DFT results

Q: What does HSE06 on r2SCAN geometries give for a Ga atom (bonded to 4 O; 3.76 Å from the defect) at an O vacancy holding one H (charge -1; as H on metal; the missing O was bonded to 1 In and 3 Zn; nearest metals Zn at 1.7 Å, Zn at 1.9 Å, Zn at 2.6 Å, In at 3.1 Å and Ga at 3.3 Å) in amorphous-phase InGaZnO4 (remark: such values missed their lab check; a learned potential made the glass; metals trap two of the electrons, and in HSE06 such forms are almost never as stable as charge +1)?
A: The C_Q(⁷¹Ga) is 16.5 MHz.